First-principles data

Crystal	Symmetry	Functional	Shear modulus [GPa]	E-modulus [GPa]	observed
alpha-magnesium pyrovanadate	P21/c	r²SCAN+rVV10	58	146	-
orthorhombic chromium(III) vanadate	Cmcm	r²SCAN+U	63	159	-
NaAs	P21/c	r²SCAN	16	40	-
Sc2WC2	C2/m	r²SCAN	110	267	-
Li2HfP2	P-4m2	r²SCAN+rVV10	25	65	-
Ba5Si8O21	Cc	r²SCAN	33	84	-
KCuTe2	P21/c	r²SCAN	10	27	-
Sc3AsTe2	C2/m	r²SCAN+rVV10	46	115	-
Na8Sn3	R-3m	r²SCAN	12	29	-
LuBiO2	R-3m	r²SCAN	46	122	-
ferrous chromite	I41/amd	r²SCAN+U	72	191	FeCr2O4 (chromite, spinel, Fd-3m): shear modulus = 104.9 GPa (single crystal, 298 K)
η-Mo3Mn3C	-	r²SCAN	125	305	-